Computed values

## TaNb3P4 (C2/m, No. 12)
DFT (PBEsol) results
mean distance between the phosphorus site and the 6 closest atoms: 2.525 Å